DFT results

## fcc nickel, tungsten-vacancy complex (W_Ni–V_Ni), in the lowest-energy configuration along its migration path
PBEsol results
remark: the same calculation in RPBE missed its lab check
one third of the trace of the isotropic elastic dipole tensor, Tr(P)/3 (positive if the defect expands the lattice): 1.5 eV

## zinc-blende GeSi, silicon-site tungsten, ordered alloy, lowest-energy configuration for each charge state
r2SCAN results
remark: not checked against measurements
elastic dipole P at charge 0, with P_ij = P δ_ij (positive for expansion of the host): 3.8 eV

## zinc-blende gallium monoarsenide (No. 216), gallium-site tantalum, most stable configuration of each charge state
r2SCAN results
diagonal component of the isotropic elastic dipole tensor, P_11 = P_22 = P_33 (charge state +2, E_F at VBM, positive for lattice expansion): 5.6 eV

## zinc-blende AlAs (F-43m), interstitial Zn, in the lowest form on its migration path
HSE06 results
remark: a rival form or path lies close; not checked against measurements
elastic dipole P at charge 0, with P_ij = P δ_ij (positive for expansion of the host): 6.1 eV

## zinc-blende ZnSe, selenium-site chlorine, most stable configuration of each charge state
HSE06 results
remark: not checked against measurements
diagonal component of the isotropic elastic dipole tensor, P_11 = P_22 = P_33 (charge state +1, E_F at VBM, positive for lattice expansion): 2.2 eV

## zinc-blende GaP (F-43m), Ru on Ga's site, in its lowest form at each charge
DD-r²SCAN results
remark: not checked against measurements
diagonal component of the isotropic elastic dipole tensor, P_11 = P_22 = P_33 (charge state +1, E_F at VBM, positive for lattice expansion): -1.8 eV

## rock-salt zirconium(III) nitride, zirconium-site hafnium
r2SCAN results
remark: not checked against measurements
one third of the trace of the isotropic elastic dipole tensor, Tr(P)/3 (positive if the defect expands the lattice): -1.5 eV

## B1 magnesium monoxide, magnesium-site nickel, most stable configuration of each charge state
r2SCAN results
remark: the supercell may bias an open shell's anisotropy; not checked against measurements
elastic dipole P at charge 0, with P_ij = P δ_ij (positive for expansion of the host): -0.7 eV